DFT results

Compound & Case & Method & Remark & Result \\
\hline
thermal ALD of Rh on Rh(111) from Rh(CH2CHCH2)3, then O2, then NH3 & doses: 10 Pa for 2 s then 100 Pa for 10 s then 100 Pa for 10 s, with 5 s purges & a mean-field microkinetic model on optB88-vdW//rev-vdW-DF2 (worse than guessing on published processes) & this model missed its lab check; the model has no sink for the precursor's carbon, so any that stays limits growth & lower bound of the atomic layer deposition temperature window, scanned over 50–400 °C 150 °C \\
thermal ALD cycle IrH(PF₃)₄/purge/HI/purge/H₂/purge for Ir growth on Ir(111) & doses: 10 Pa for 2 s then 100 Pa for 10 s then 100 Pa for 10 s, with 5 s purges & a mean-field microkinetic model on optB88-vdW//rev-vdW-DF2 (worse than guessing on published processes) & this model missed its lab check; near this end, growth that counts as self-limited may still rise with the dose & lower bound of the atomic layer deposition temperature window, scanned over 50–400 °C 250 °C; upper temperature limit of the ALD window (scanned from 50 to 400 °C) 275 °C \\
thermal atomic layer deposition of RhAl on the Al/Rh-terminated RhAl(110) surface with [RhCl(CO)₂]2 followed by AlCl₃ and then H₂ & doses: 10 Pa for 2 s then 100 Pa for 10 s then 100 Pa for 10 s, with 5 s purges & a mean-field microkinetic model on r²SCAN+rVV10//rev-vdW-DF2 (worse than guessing on published processes) & this model missed its lab check; growth from the precursor alone may be false; the model has no sink for the precursor's carbon, so any that stays limits growth & lower bound of the atomic layer deposition temperature window, scanned over 50–400 °C 275 °C \\
Ru growth on Ru(0001) by thermal ALD, half-cycle A: Ru(Me-amd)2(CO)₂, half-cycle B: O₃ & doses: 10 Pa for 2 s then 100 Pa for 10 s, with 5 s purges, Me-amd: N,N'-dimethylacetamidinate & a mean-field microkinetic model on rev-vdW-DF2 (worse than guessing on published processes) & this model missed its lab check; the model has no sink for the precursor's carbon, so any that stays limits growth; rests on which adsorbates are assumed to crowd each other; the precursor may go on decomposing, so the real window may end far lower; the film may be impure & lower bound of the atomic layer deposition temperature window, scanned over 50–400 °C 225 °C \\
IrCl₃/SiH₃N(CH₃)₂ thermal ALD process for IrSi on Si-terminated IrSi(011) (b < a < c) & doses: 10 Pa for 2 s then 100 Pa for 10 s, with 5 s purges & a mean-field microkinetic model on optB88-vdW//rev-vdW-DF2 (worse than guessing on published processes) & this model missed its lab check; growth from the precursor alone may be false; some by-products' volatility is assumed; saturation is unsure, as dense layers rebuild the surface & lower bound of the atomic layer deposition temperature window, scanned over 50–400 °C 175 °C; upper temperature limit of the ALD window (scanned from 50 to 400 °C) 175 °C \\
Ir(acac)(CO)₂/AlCl₃/H₂ thermal ALD process for IrAl on Al/Ir-terminated IrAl(110) & doses: 10 Pa for 2 s then 100 Pa for 10 s then 100 Pa for 10 s, with 5 s purges, acac: acetylacetonate & a mean-field microkinetic model on r²SCAN+rVV10//rev-vdW-DF2 (worse than guessing on published processes) & this model missed its lab check; growth from the precursor alone may be false; the model has no sink for the precursor's carbon, so any that stays limits growth & lower bound of the atomic layer deposition temperature window, scanned over 50–400 °C 350 °C \\
thermal ALD of Mo on Mo(110) from MoHCp(CO)3, then N2O & doses: 10 Pa for 2 s then 100 Pa for 10 s, with 5 s purges & a mean-field microkinetic model on optB88-vdW//rev-vdW-DF2 (worse than guessing on published processes) & this model missed its lab check; the model has no sink for the precursor's carbon, so any that stays limits growth; saturation is unsure, as dense layers rebuild the surface & lower bound of the atomic layer deposition temperature window, scanned over 50–400 °C 400 °C \\
PtCl₂(CO)₂/Si₂H₆ thermal ALD process for PtSi on Si-terminated PtSi(011) (b < a < c) & doses: 10 Pa for 2 s then 100 Pa for 10 s, with 5 s purges & a mean-field microkinetic model on r²SCAN+rVV10//rev-vdW-DF2 (worse than guessing on published processes) & this model missed its lab check; growth from the precursor alone may be false; the model has no sink for the precursor's carbon, so any that stays limits growth; some by-products' volatility is assumed; saturation is unsure, as dense layers rebuild the surface; a dose's limit may be the assumed depth at some temperatures & lower bound of the atomic layer deposition temperature window, scanned over 50–400 °C 350 °C \\